Calculated properties

Crystal  Space group  Theory  Result
PaRuPH  P4/nmm  r2SCAN  Pa 6d partial density of states at the Fermi level per eV per Pa atom 0.39; Pa 5f partial density of states at the Fermi level per eV per Pa atom 1.28; Ru 4d partial density of states at the Fermi level per eV per Ru atom 0.35; P 3p partial density of states at the Fermi level per eV per P atom 0.12; H 1s partial density of states at the Fermi level per eV per H atom 0.003
C10H5FO3  P-1, No. 2  r²SCAN+rVV10  bulk elastic modulus 16 GPa
Nb2RuSi2  P4/mbm  r2SCAN  ρλ along the worst axis 86.8 ×10⁻¹⁶ Ω m²
ludwigite-type Ni5SnO4(BO3)2  Pnma, No. 62  r²SCAN+U  formation energy -1.79 eV per atom
Sr2Mg4Ag3Zn  P-4m2  r2SCAN  Im ε_inter at ħω = 3 eV 2.3; Im ε_inter at ħω = 5 eV 2.4
CaCoH3  Pm-3m  r2SCAN  ⟨V_Bader⟩(Ca) 12.2 Å^3; ⟨V_Bader⟩(Co) 12.5 Å^3; ⟨V_Bader⟩(H) 6.4 Å^3
TaPt3  Pmmn, No. 59  r2SCAN  DOS at the Fermi level 0.50 per eV per atom
MgHf2Cu6  P6/mmm, No. 191  r2SCAN  Im ε_inter at ħω = 3 eV 11; Im ε_inter at ħω = 5 eV 6.3